Computed values

CaAgGa₄ (space group Cmcm); r²SCAN; real part of the relative permittivity at 633 nm -18; dielectric loss factor ε″ at 633 nm wavelength 28
Sr₂CaSnO (space group P4/mmm); r2SCAN+rVV10; real part of the relative permittivity at 633 nm 8.7; dielectric loss factor ε″ at 633 nm wavelength 8.4
CaCu5-type SrPt₅; r²SCAN; real part of the relative permittivity at 633 nm -7.9; dielectric loss factor ε″ at 633 nm wavelength 20
La₂AgGa₂ (space group C2/m); r²SCAN; real part of the relative permittivity at 633 nm -0.87; dielectric loss factor ε″ at 633 nm wavelength 19
BaCaMg₂Ni (space group P4/mmm); r²SCAN; real part of the relative permittivity at 633 nm -0.61; dielectric loss factor ε″ at 633 nm wavelength 16
Ba₂Sr₃Ge₃Si₄ (space group P6̄2m); r²SCAN; real part of the relative permittivity at 633 nm 10; dielectric loss factor ε″ at 633 nm wavelength 8.0
Ti3TaC2N2 (space group R-3m); r²SCAN; real part of the relative permittivity at 633 nm -2.1; dielectric loss factor ε″ at 633 nm wavelength 5.5
YMg2Ga9 (space group P4/mmm); r²SCAN; real part of the relative permittivity at 633 nm -36; dielectric loss factor ε″ at 633 nm wavelength 28
CaMg₈Ga₄ (space group I4/mmm); r²SCAN; real part of the relative permittivity at 633 nm -21; dielectric loss factor ε″ at 633 nm wavelength 22
NdAuAl (space group Pnma); r²SCAN; real part of the relative permittivity at 633 nm -3.5; dielectric loss factor ε″ at 633 nm wavelength 18
W₃GaAl₃Ge₂ (space group C2); r²SCAN; real part of the relative permittivity at 633 nm 13; dielectric loss factor ε″ at 633 nm wavelength 17
Pt6BBi2 (space group C2/m); r²SCAN; real part of the relative permittivity at 633 nm 3.6; dielectric loss factor ε″ at 633 nm wavelength 30
CaIrPtAl₂ (space group P4/nmm); r²SCAN; real part of the relative permittivity at 633 nm -7.0; dielectric loss factor ε″ at 633 nm wavelength 23
Pd₁₂GaBi₃ (space group P4/mmm); r²SCAN; real part of the relative permittivity at 633 nm -3.7; dielectric loss factor ε″ at 633 nm wavelength 38
MoMn₄Ir (space group F4̄3m); r²SCAN; real part of the relative permittivity at 633 nm -0.90; dielectric loss factor ε″ at 633 nm wavelength 39
A15 Mo; r²SCAN; real part of the relative permittivity at 633 nm -12; dielectric loss factor ε″ at 633 nm wavelength 42
PaPdP₂ (space group I4/mmm); r²SCAN; real part of the relative permittivity at 633 nm 4.0; dielectric loss factor ε″ at 633 nm wavelength 26
Ti₂S₃ (space group P3̄1c); r²SCAN; real part of the relative permittivity at 633 nm 3.9; dielectric loss factor ε″ at 633 nm wavelength 6.4
Mg₂RhSn₂ (space group C2/m); r²SCAN; real part of the relative permittivity at 633 nm -1.1; dielectric loss factor ε″ at 633 nm wavelength 15
Mo2NiRh (space group Pmmn); r²SCAN; real part of the relative permittivity at 633 nm 3.7; dielectric loss factor ε″ at 633 nm wavelength 35
Pd8Ga2Te (space group C2/m); r²SCAN; real part of the relative permittivity at 633 nm -3.6; dielectric loss factor ε″ at 633 nm wavelength 18
La₄PSe₃ (space group I4/mmm); r2SCAN+rVV10; real part of the relative permittivity at 633 nm 1.5; dielectric loss factor ε″ at 633 nm wavelength 1.7
La2Rh6SnB (space group R-3m); r²SCAN; real part of the relative permittivity at 633 nm -8.4; dielectric loss factor ε″ at 633 nm wavelength 22
Zr₄ON₃ (space group Cmmm); r²SCAN; real part of the relative permittivity at 633 nm -19; dielectric loss factor ε″ at 633 nm wavelength 11